Task: estimate the DFT (r2SCAN) result for hexagonal Ti2Fe2AlC3 in P63/mmc.
Answer: magnetization M 0.00 μ_B/atom

Task: estimate the DFT (PBE) result for orthorhombic CaCuIn2 in Cmcm.
Answer: magnetization M 0.00 μ_B/atom

Q: What does r2SCAN+U+rVV10 give for monoclinic Fe2PtBr8 in C2/m?
A: The magnetization M is 0.00 μ_B/atom.

Q: What does r2SCAN+rVV10 give for rhombohedral CsTlPb2F6 in R3?
A: The magnetization M is 0.00 μ_B/atom.